Simulation summary

compound, symmetry, system, functional, remark, result
amorphous InGaZnO4 generated with a cooling rate of 3 K/ps, -, "O atom (bonded to 2 In, 1 Ga and 1 Zn at 1.88 to 2.25 Å), quenched sample no. 4, free of defects", r²SCAN, such values missed their lab check; a learned potential made the glass, C_Q (e²qQ/h) of ¹⁷O 2.10 MHz; quadrupolar asymmetry 0.25
quartz (SiO2), "P3221, trigonal", "O self-interstitial (O_{i}), overall spin moment 1 μB when the defect charge is -1, 0 μB when it is -2, metastable arrangement when it is -2", r²SCAN, such energies were too low in their lab check, "vertical PL energy, conduction band electron captured by the defect at q = -1 0.55 eV; vertical absorption energy for exciting an electron from the defect at charge -2 to the conduction band 4.33 eV; Eem^vert (h⁺ capture, initial q = -2) 2.28 eV; vertical absorption energy for exciting a valence band electron to the defect at charge -1 6.06 eV"